Q: What does DFT-r2SCAN give for La6Nd2O10NF in No. 10?
A: The mass density is 6.65 g/cm3 and the formation energy with respect to competing phases is 37 meV per atom.

Task: estimate the DFT-r2SCAN result for CaLaPd6B in No. 216.
Answer: magnetic moment 0.00 Bohr magnetons per atom

Q: What does G₀W₀@r²SCAN give for Zn4SeS3 in No. 156 (start: r²SCAN)?
A: The minimum direct gap from r²SCAN-based G₀W₀ is 3.20 eV and the difference between the direct and fundamental band gaps (G0W0 from r2SCAN) is 0.00 eV.

Q: What does r²SCAN+rVV10 give for the (101) facet of AgMg2InS4 in No. 121?
A: The surface energy σ is 0.74 J m-2.

Q: What does DFT-HSE06 give for Nb3VO6(SO4)4 in P-1?
A: The theoretical E_g^dir is 4.16 eV and the theoretical band-gap energy (incl. SOC) is 4.16 eV.

Task: estimate the r²SCAN+rVV10 result for the (150) facet of Sr3Bi2O in No. 63.
Answer: workfunction 3.38 eV

Q: What does DFT-r2SCAN give for LiFe2Pd2 in No. 139?
A: The average volume per atom is 13.1 Å^3/atom.

Q: What does DFT-r2SCAN give for the (111) facet of Pd3S in No. 63?
A: The surface energy σ is 1.15 J m-2.